Compound, Symmetry, Theory, Remark, "E_mix (ref. TlAlBr4 and InAlBr4, both C2/m) [meV/atom]"
triclinic Al2InTlBr8, P-1, PET-OMat-S (machine-learned potential), doubtful: it includes the strain energy of another functional's geometry, 0.227